Calculated properties

| crystal | theory | remark | n-type Schottky barrier [eV] | p-type Schottky barrier [eV] |
|---|---|---|---|---|
| TaSb2(001)/ZnSe(100) contact | r²SCAN+rVV10 with HSE06 band edges | this method failed a lab check: a barrier's change between two metals on one substrate | 0.851 | 1.49 |